PBEsol gives BiCdSrK<sub>2</sub>Sb in I2<sub>1</sub>2<sub>1</sub>2<sub>1</sub>, no. 24 an average volume per atom of 36.5 Å^3/atom.